DFT results

Calculations on Sr on Hf's site next to Y on Hf's site in HfO2 (Pca21) with DFT-HSE06 (remark: the host may rearrange around Sr_Hf–Y_Hf(+2); the host may rearrange around Sr_Hf(+2)) yield a complex binding energy ((Sr_Hf-Y_Hf)^2+ formed from Sr_Hf^2+ + Y_Hf^0, positive if bound) of 0.27 eV.